DFT results

Q: What does PBE0 give for ordered CdS0.5Se0.25Te0.25 (space group P3m1)?
A: The theoretical smallest direct gap is 1.310 eV.